Computed values

According to DFT (PBEsol), Sc2ZnSnO6 (P-6m2) (in the unit cell of Sc2CdSnO6) has a mean distance to the closest neighbouring atom of 2.057 Å and a mean distance between the zinc site and the 3 closest atoms of 2.037 Å.

According to DFT-LDA, a sheet of NbSnS2Se2 has a mean distance to the closest neighbouring atom of 2.497 Å, a thickness between the outermost atoms of 3.004 Å, a cell parameter a of 3.547 Å, a unit-cell parameter b of 6.516 Å and a mean distance between the niobium site and the 6 closest atoms of 2.519 Å.

According to rVV10, a sheet of GeBi2SeTe3 has a mean distance to the closest neighbouring atom of 3.014 Å, a thickness between the outermost atoms of 11.41 Å, a cell parameter a of 4.313 Å and a mean distance between the bismuth site and the 6 closest atoms of 3.189 Å.

According to DFT (PBE), TiGeSi2N4O2 (P1) (under uniaxial strain of +2% in the [010] direction, other dimensions fixed) has a mean distance to the closest neighbouring atom of 1.720 Å, a minimum distance from Ge to its nearest neighbors of 1.800 Å and a distance from Ge to its farthest first-shell neighbor of 1.867 Å.